Simulation summary

r²SCAN run on B substituting for Si at the Σ9 (221)[1-10] symmetric tilt grain boundary in diamond-cubic Si, substituting on the most open Si site, charge 0, one solute atom per 1.33 nm² (remark: not checked against measurements; its zero is rough, as the thin grains aren't like the bulk; a carrier is delocalized, so it depends on the cell's size) finished: dopant or impurity segregation energy, bulk Si substitutional site as zero (negative if trapped) = 0.06 eV